We ran MACE-MPA-0 (machine-learned potential) on Ga_{Zn} in ordered Mg0.5Zn0.5O (space group No. 166) (biaxially strained by +1% in the (0001) plane ({111} in cubic notation), substituted fraction 1/7) and found that its substitution energy is 0.5 eV. We ran DFT-PBE on C substituting for N (4-fold site) in AlBN2 (space group Pm) (1 in 16) (remark: doubtful: it includes the strain energy of another functional's geometry) and found that its substitution energy is 3.6 eV. We ran DFT (LDA) on Bi_{S} (site 7 of 7) in ordered WS1.75Se0.25 (space group No. 156) (substituted fraction x = 1/21) (remark: doubtful: it includes the strain energy of another functional's geometry) and found that its substitution energy is 3.0 eV. We ran DFT-PBEsol on P substituting for N (site 1 of 6) in Ga5AlN6 (space group P3m1) (1 in 24) and found that its substitution energy is 2.8 eV. We ran DFT-PBE on Al_{Cd} in Pd5CdSe (space group No. 123) (substituted fraction x = 1/4) and found that its substitution energy is -1.3 eV. When Ge substituting for Si in CsCl-type RuSi (space group Pm-3m) (1 in 16) is calculated with SevenNet-0 (machine-learned potential), the substitution energy is 0.9 eV. We ran DFT (r2SCAN) on In substituting for Si (site 2 of 2) in 4H-SiC (space group P63mc) (1 in 16) and found that its substitution energy is 4.5 eV. When Bi_{Se} in beta-Ag2Se (substituted fraction x = 1/8) is calculated with SCAN (remark: doubtful: it includes the strain energy of another functional's geometry), the substitution energy is 1.2 eV.